Compound & System & Functional & Remark & Result \\
\hline
hydroxylated anatase TiO2(001), with 4.7 terminal OH per nm² & surface Ti atom (bonded to 6 O; 1.5 Å below the adsorbate-free surface's top heavy atom) beside intact adsorbed SiF4, coverage 0.78 per nm² & r2SCAN ΔSCF on r2SCAN+rVV10 geometries & its lab check passed, but had no case like this; the real surface's full reconstruction is left out; less sure for a transition metal in a compound & Ti 2p3/2 core-level shift with respect to the substrate line -0.05 eV; Ti 2p3/2 initial-state shift vs. the substrate line -0.34 eV; final-state contribution to the Ti 2p3/2 core-level shift relative to the substrate peak 0.29 eV \\
OH-terminated amorphous Ta$_2$O$_5$ (4.7 OH nm⁻²) & Ti atom (in C6H15O3Ti; bonded to 3 O, and to 3 O of the surface) of the adsorbed product of the step O-Ti(OiPr)3* + H2O → O-Ti(OH)(OiPr)2* + iPrOH (earlier: Ti(OiPr)4 binds at O-H and loses OiPr as iPrOH), θ = 0.79 nm⁻² & HSE06 ΔSCF on r2SCAN+rVV10 geometries & not checked against measurements; one small patch, and a learned potential made the glass; the surface is metastable, as it has a lower form; the product may have lower forms; less sure for a transition metal in a compound & core-level Ti 2p3/2 binding-energy shift (relative to Ti bonded to 4 O in gaseous Ti(OiPr)4) -0.05 eV \\
pristine Cu(111) & Ti atom (bonded to 4 O) of intact adsorbed Ti(OiPr)4, θ = 0.67 nm⁻² & RPBE ΔSCF on r2SCAN+rVV10 geometries & not checked against measurements; less sure for a transition metal in a compound & core-level Ti 2p3/2 binding-energy shift (relative to Ti bonded to 4 O in gaseous Ti(OiPr)4, after adding the adsorbate-free surface's work function) -1.14 eV \\
bare, unpassivated (100) TiN & surface Ti atom (bonded to 5 N, and to O of the adsorbate; 0.2 Å above the adsorbate-free surface's top heavy atom) beside intact adsorbed HCHO, θ = 0.86 nm⁻² & RPBE ΔSCF on r2SCAN+rVV10 geometries & its lab check passed, but had no case like this & Ti 2p3/2 core-level shift with respect to the substrate line 0.65 eV \\
hydroxylated monoclinic ZrO2(-111), with 4.5 bridging OH per nm² & Ti atom (in C6H18N3Ti; bonded to 3 N, and to 2 O of the surface) of the adsorbed product of the step O-H* + Ti(NMe2)4 → O-Ti(NMe2)3* + HNMe2, coverage 0.75 per nm² & HSE06 ΔSCF on r2SCAN+rVV10 geometries & not checked against measurements; the product may have lower forms; less sure for a transition metal in a compound & core-level Ti 2p3/2 binding-energy shift (relative to Ti bonded to 4 N in gaseous Ti(NMe2)4) 0.24 eV \\
hydroxylated (111) surface of bixbyite-type In$_2$O$_3$ with a bridging OH coverage of 3.4 nm⁻² & Ti atom (in C6H18N3Ti; bonded to 3 N, and to O of the surface) of the adsorbed product of the step O-H* + Ti(NMe2)4 → O-Ti(NMe2)3* + HNMe2, θ = 0.56 nm⁻² & PBEsol ΔSCF on r2SCAN+rVV10 geometries & not checked against measurements; the product may have lower forms; less sure for a transition metal in a compound & core-level Ti 2p3/2 binding-energy shift (relative to Ti bonded to 4 N in gaseous Ti(NMe2)4) -0.11 eV \\
bare (001) surface of C54-TiSi$_2$ & surface Ti atom (bonded to H and 8 Si, and to C of the adsorbate; level with the adsorbate-free surface's top heavy atom; one of 2 alike) beside intact adsorbed Ti(OiPr)4, θ = 0.64 nm⁻² & PBEsol ΔSCF on r2SCAN+rVV10 geometries & its lab check passed, but had no case like this; the thin slab distorts; the surface is metastable, as it has a lower form & Ti 2p3/2 core-level shift with respect to the substrate line 0.42 eV \\
Si(100)-(2×1), with one OH and one H on each dimer, and every OH on the same side of the row & Ti atom (bonded to 4 I, and to O of the surface) of intact adsorbed TiI4, coverage 0.85 per nm² & PBEsol ΔSCF on r2SCAN+rVV10 geometries & not checked against measurements; the surface is metastable, as it has a lower form; less sure, as electrons probably drifted into a level that the hole pulls down; less sure for a transition metal in a compound & core-level Ti 2p3/2 binding-energy shift (relative to Ti bonded to 4 I in gaseous titanium tetraiodide) -2.21 eV \\
OH-terminated amorphous Al$_2$O$_3$ (7.2 OH nm⁻²) & Ti atom (bonded to 4 O, and to O of the surface) of intact adsorbed Ti(OiPr)4, θ = 0.45 nm⁻² & r2SCAN ΔSCF on r2SCAN+rVV10 geometries & not checked against measurements; one small patch, and a learned potential made the glass; the surface is metastable, as it has a lower form; a bond of the surface opens; less sure, as electrons probably drifted into a level that the hole pulls down; less sure for a transition metal in a compound & core-level Ti 2p3/2 binding-energy shift (relative to Ti bonded to 4 O in gaseous Ti(OiPr)4) 0.85 eV; final-state (screening) part of the Ti 2p3/2 shift (relative to Ti bonded to 4 O in gaseous Ti(OiPr)4) -0.97 eV \\